First-principles data

At the PBEsol level, PdPt5Ge3 (Amm2) shows a unit-cell edge length a of 3.545 angstrom, a lattice parameter b of 11.56 angstrom, a c of 6.662 angstrom, a ρ of 15.81 g/cc, a ⟨d_NN⟩ of 2.501 angstrom and a minimum interatomic distance of 2.442 angstrom. At the PBEsol+D3(BJ) level, the (11-20) surface of AlH3 (R-3c) (6.7 Å film) (remark: doubtful: it includes the strain energy of another functional's geometry) shows an E_surf of 0.87 J m⁻². According to PBEsol, a neutral missing Ir atom (v(Ir)) in tetragonal IrPdGe (P4/nmm) (cell size N_atoms = 24) has a N(E) within ~0.4 eV of E_F of 0.646 states/eV per atom. At the PBEsol level, tetragonal SiO2(110) (I-4) (18.8 Å thick film) shows an ionization energy of 8.12 eV. Measurements on SiO2 (amorphous) find an ionisation energy of 9.4 eV. At the PBEsol level, the (110) surface of ScNbGa2 (P4/mmm) (4.1 Å film) shows a N(E) within ~0.2 eV of E_F of 0.839 states/eV per atom. According to PBEsol, a Br-on-Se substitution (Br(Se)) in trigonal PtSeTe (P3m1) (1/9 substitution) has a unit-cell edge length a of 3.915 angstrom, a c of 5.017 angstrom, an average bond length at the dopant site (3 nearest neighbors) of 2.720 angstrom and a change in average atomic volume of 1.418 %. According to PBEsol, tetragonal NbSiAs(100) (P4/nmm) (7.0 Å thick film) has an E_surf of 2.12 J m⁻². According to SevenNet-0+D3(BJ) (machine-learned potential), monoclinic In5AlSb6 (Cm) has a formation enthalpy of -0.04 eV atom⁻¹. At the PET-MAD-S 1.6+D3(BJ) (machine-learned potential) level, tetragonal BVS4(100) (I-4) (10.1 Å thick film) shows an E_surf of 0.40 J m⁻². At the MACE-MPA-0 (machine-learned potential) level, trigonal CdZn2O3 (P3m1) shows a V/N of 13.8 A^3/atom. According to r2SCAN, rhombohedral ordered Ga0.4In0.6As(11-20) (R3m) (4.2 Å thick film) has a ⟨d_NN⟩ of 2.477 angstrom, a film thickness (nucleus to nucleus) of 2.817 angstrom and a minimum interatomic distance of 2.392 angstrom. At the MACE-MPA-0 (machine-learned potential) level, monoclinic ordered CoGe0.5Si0.5(001) (P2_1) (9.0 Å thick film) shows an E_surf of 1.73 J m⁻². According to PBE, cubic BaTiO3 (Pm-3m) has a ρ of 5.902 g/cc, a ⟨d_NN⟩ of 2.184 angstrom, a unit-cell edge length a of 4.033 angstrom and a mean separation ⟨d⟩ between barium and its 12 closest neighbors of 2.852 angstrom. Measurements on it find a density of 6.017 g/cm³ (cubic, above 393 K) and a = 4.009 Å (cubic, above 120 C transition). At the WC level, the (001) surface of orthorhombic PtSi (Pnma) (9.0 Å film) (remark: doubtful: it includes the strain energy of another functional's geometry) shows an E_surf of 1.83 J m⁻². At the PBE level, a neutral O vacancy (site 5 of 6) in La3YO6 (P3m1) (30-atom cell) shows a mean outward NN displacement Δr around the defect of 0.017 angstrom and a largest displacement of a host atom of 0.107 angstrom. According to HSE06@PBE, beta-Si3N4 has a calculated electronic band gap of 5.71 eV. When Si3N4 (amorphous) is measured, the band gap is 5.0 eV (stoichiometric).